Calculated properties

HSE06 run on 2H-aluminum nitride, B-Zr pair (BAl–ZrAl), charge -1, spin 1, about Cs symmetry, nucleus: Al with 4 N at 1.87 to 1.90 Å, 5.39 Å from the atom with the most spin, mean of 2 alike (remark: sensitive to the k-mesh) finished: ²⁷Al nuclear quadrupole coupling constant (NQCC) = 2.09 MHz, η = 0.89, net unpaired spin inside the atomic Voronoi polyhedron = 0.009 electrons, Ns↑ − Ns↓ in the atom's PAW sphere = 0.002 electrons, site-projected net spin of p character (PAW sphere) = 0.003 electrons, d-projected spin magnetization within the atom's PAW sphere = 0.001 electrons
DD-PBE0 on HSE06 geometries run on alpha-Al2O3 (space group R-3c), Ga on Al's site next to a vacancy of Al, charge 0, spin 3/2, about C1 symmetry, nucleus: Al with 6 O at 1.82 to 1.98 Å, 4.69 Å from the atom with the most spin, mean of 2 alike (remark: a state with opposed spins is lower; the ground state is unsure) finished: ²⁷Al nuclear quadrupole coupling constant (NQCC) = 3.19 MHz, net unpaired spin inside the atomic Voronoi polyhedron = -0.007 electrons